Computed values

With r²SCAN, we obtain for Ag₅In₂O₆ in P-31m, no. 162 a magnetic moment per atom of 0.00 μB per atom.
Calculations on Cs₂LiInCl₆ in R-3m, no. 166 with r2SCAN+rVV10 yield an E_f of -2.04 eV per atom.
Calculations on NaTiF5 in I212121 with r²SCAN yield an E_f of -3.50 eV per atom.
With r2SCAN+U, we obtain for Pb2FeF6 in Cmce a D_calc of 7.73 g cm⁻³ and a decomposition energy ΔEd (compound minus competing phases) of 13 meV atom⁻¹.
With r²SCAN, we obtain for OsZn in P-6m2 a D_calc of 15.33 g cm⁻³, a cohesive energy Ec of 4.58 eV per atom and a N(EF) of 0.68 per eV per atom.
Calculations on Li3AlSiO5 in P21 with r2SCAN+D4 yield a magnetic moment per atom of 0.00 μB per atom.
Calculations on Hg₃O in P3₁21, no. 152 with r2SCAN+rVV10 yield a cell volume per atom of 20.0 Å^3/atom.
With r²SCAN, we obtain for LaAl₂Ge₂ in I4/mmm, no. 139 a D_calc of 5.45 g cm⁻³, a cohesive energy Ec of 4.22 eV per atom and a N(EF) of 0.37 per eV per atom.
With r2SCAN+rVV10, we obtain for Pr2Br3Cl3 in P-6 an E_f of -2.48 eV per atom.
With r²SCAN, we obtain for NaGdSiS₄ in Pnma, no. 62 a D_calc of 3.30 g cm⁻³, a decomposition energy ΔEd (compound minus competing phases) of 27 meV atom⁻¹ and a cohesive energy Ec of 4.61 eV per atom.
Calculations on CaPd₆B₃ in P-6m2, no. 187 with r²SCAN yield an E_f of -0.34 eV per atom.
With r²SCAN, we obtain for Cr3Pt in Cmcm a D_calc of 10.20 g cm⁻³, a decomposition energy ΔEd (compound minus competing phases) of 118 meV atom⁻¹, a cohesive energy Ec of 4.16 eV per atom and a N(EF) of 0.80 per eV per atom.
With r²SCAN, we obtain for EuZr₂NbN₄ in R-3m, no. 166 a magnetic moment per atom of 0.00 μB per atom.
Calculations on BaCoMnOS₂ in P2₁/m, no. 11 (transition: Néel) with r2SCAN linear response yield a Weiss temperature from linear-response exchange parameters of -1060 K, a spin-wave bandwidth (linear response) of 93 meV and a spin-wave velocity vsw from linear-response theory of 33.7 km/s.
Calculations on ZrTi₂Ni₉ in R-3m, no. 166 with r²SCAN yield an E_f of -0.44 eV per atom.
With r²SCAN, we obtain for LuScFe₃Co in P6₃mc, no. 186 a D_calc of 8.20 g cm⁻³, a decomposition energy ΔEd (compound minus competing phases) of 25 meV atom⁻¹, a cohesive energy Ec of 4.69 eV per atom and a N(EF) of 0.31 per eV per atom.